DFT results

| crystal | system | functional | product-state length of the new C-Al bond [angstrom] |
|---|---|---|---|
| (01-12) surface of α-AlF3 at its hexacoordinate site | ligand transfer F* + Zn(C2H5)2 → C2H5* + ZnF(C2H5), which hands C2H5 to a top Al atom (originally bonded to 6 F), surface area of 1.92 nm² per cell | r2SCAN+rVV10 | 1.96 |